{"formula": "cubic perovskite Rh3ScB", "case": "point defect Vac_{B}⁰, 35 atoms/cell", "xc": "r2SCAN", "average outward displacement of the defect's nearest neighbors [Å]": -0.104, "largest displacement magnitude among host-lattice atoms [Å]": 0.153}
{"formula": "HfCu2Rb2Te4", "sg": "C222, No. 21", "xc": "PBEsol", "atomic volume [A^3/atom]": 30.5}
{"formula": "InZn2La2", "sg": "P4/mbm, No. 127", "case": "point defect La_{i}⁰, relative to the pure elements, supercell of 30 atoms", "xc": "r2SCAN", "defect formation energy [eV]": 1.96}
{"formula": "ordered AgGaS1.5Te0.5", "sg": "C2, No. 5", "case": "point defect As_{S} (site 1 of 2), 1 of 12 replaced", "xc": "LDA", "remark": "doubtful", "total spin magnetic moment of the cell [Bohr magnetons]": 0.211, "maximum local spin moment [Bohr magnetons]": 0.071}
{"formula": "ordered PbS0.5Te0.5", "sg": "C2/m, No. 12", "case": "(001) surface, 21.5 Å slab", "xc": "HSE06", "IP [eV]": 4.33}
{"formula": "ZnAuZrSc", "sg": "P4mm, No. 99", "case": "point defect Mn_{Zr}, 1 of 8 replaced", "xc": "PBEsol", "a [Å]": 3.343, "length of lattice vector c [Å]": 6.527, "doped-site bond distance d_avg, averaged over the 14 nearest neighbours [Å]": 3.015, "per-atom volume change ΔV/V0 [%]": -1.002}
{"formula": "full-Heusler AlMn2Ti", "case": "(110) surface, 10.4 Å slab", "xc": "PBEsol+DMFT", "largest long-lived d-shell local moment in the paramagnetic state [Bohr magnetons]": 2.848, "maximum equal-time d-shell moment [Bohr magnetons]": 3.185}
{"formula": "CrHfSi", "sg": "Pnma, No. 62", "xc": "BLYP", "remark": "doubtful: it includes the strain energy of another functional's geometry", "formation energy per atom [eV atom⁻¹]": -0.40}
{"formula": "AuCrF6", "sg": "R-3, No. 148", "case": "point defect Vac_{Au}⁰, 32 atoms/cell", "xc": "r2SCAN", "total spin magnetic moment of the cell [Bohr magnetons]": 3, "maximum local spin moment [Bohr magnetons]": 2.225}
{"formula": "ordered In0.375Al0.625P0.125As0.875", "sg": "R3m, No. 160", "case": "point defect Vac_{Al}⁰ (site 5 of 5), 48 atoms/cell", "xc": "PBEsol", "remark": "doubtful: it relaxed to a cell whose proportions differ from the given one's by over 8%", "calculated maximum bandgap in the neighbourhood of the Fermi energy [eV]": 0.300, "calculated highest occupied to lowest unoccupied eigenvalue gap [eV]": 0.000}
{"formula": "Hf6N2O", "sg": "P-31m, No. 162", "case": "point defect Se_{N}, 1 of 6 replaced", "xc": "rev-vdW-DF2", "substitutional energy [eV]": 3.76}
{"formula": "Ti2Nb3ZrGe4", "sg": "Amm2, No. 38", "xc": "PBEsol", "DOS within ~0.4 eV of EF [states/eV per atom]": 0.453, "mixing enthalpy with respect to P4/mbm Zr2TiGe2 and P4/mbm Nb2TiGe2 [meV/atom]": -1.540}
{"formula": "hafnium diboride (HfB2)", "sg": "P-3m1, No. 164", "case": "point defect Er_{Hf}, 1 of 18 replaced", "xc": "HSE06", "DOS within ~0.4 eV of EF [states/eV per atom]": 0.102, "spin polarization near the Fermi level [%]": -42.42, "total spin magnetic moment of the cell [Bohr magnetons]": 2.675, "maximum local spin moment [Bohr magnetons]": 2.827}
{"formula": "Ni2NbSi2", "sg": "I4/mmm, No. 139", "xc": "HISS", "calculated electronic band gap [eV]": 0.00}
{"formula": "InCu2Pd", "sg": "P4/mmm, No. 123", "case": "point defect Vac_{In}⁰, relative to the pure elements, supercell of 32 atoms", "xc": "rev-vdW-DF2", "remark": "doubtful: it includes the strain energy of another functional's geometry", "defect formation energy [eV]": 1.37}
{"formula": "Zr2WMoS8", "sg": "Pm", "xc": "SOGGA11", "DOS within ~0.4 eV of EF [states/eV per atom]": 0.539}